Computed values

PET-OMAD-S (machine-learned potential) run on orthorhombic Nb2PtPd3 (No. 25), (100) in-plane biaxial strain of +0.75% finished: strain energy Es = 1.836 meV atom⁻¹, direction-averaged in-plane stress σip (positive for tension) = 2.548 GPa
PET-MAD-S 1.6 (machine-learned potential) run on orthorhombic Na2HgSnS2Te2 (No. 42), uniaxially strained by +1.5% along [001], zero transverse strain finished: strain energy Es = 0.834 meV atom⁻¹, uniaxial normal stress (compression negative) = 0.546 GPa
PET-MAD-S 1.6 (machine-learned potential) run on monoclinic ZnTa2O6 (No. 5), (001) in-plane biaxial strain of +1.2% finished: strain energy Es = 2.674 meV atom⁻¹, direction-averaged in-plane stress σip (positive for tension) = 2.902 GPa
MACE-MPA-0 (machine-learned potential) run on trigonal La2Au6Al (No. 164), under uniaxial strain of +1.6% in the [0001] direction finished: strain energy Es = 0.717 meV atom⁻¹, uniaxial normal stress (compression negative) = 0.631 GPa
PET-OMat-S (machine-learned potential) run on orthorhombic AuCuZn2 (No. 59), (001) in-plane biaxial strain of -0.8% finished: strain energy Es = 0.628 meV atom⁻¹, direction-averaged in-plane stress σip (positive for tension) = -0.887 GPa
SevenNet-0 (machine-learned potential) run on tetragonal AgCuZnGeTe4 (No. 82), (001) biaxial strain, ε∥ = +2%, ε⊥ = 0 finished: strain energy Es = 6.670 meV atom⁻¹, direction-averaged in-plane stress σip (positive for tension) = 1.709 GPa
rigid-ion Morse (force field) run on geikielite (MgTiO3) (R-3), -3% uniaxial strain along [0001] finished: strain energy Es = 7.268 meV atom⁻¹, uniaxial normal stress (compression negative) = -7.337 GPa
PET-OMat-S+D3(BJ) (machine-learned potential) run on hexagonal NaCaLuH6 (No. 174), (11-20) in-plane biaxial strain of -0.8% finished: strain energy Es = 0.561 meV atom⁻¹, direction-averaged in-plane stress σip (positive for tension) = -1.073 GPa